DFT results

Calculations on *CHCHCHCHCCHC + *O → *CHCCHCHCCHC + *OH on Ru(10-11) with optB88-vdW//rev-vdW-DF2 (remark: the same calculation in rev-vdW-DF2 missed its lab check) yield an E_act vs. separately adsorbed reactants of 1.43 eV.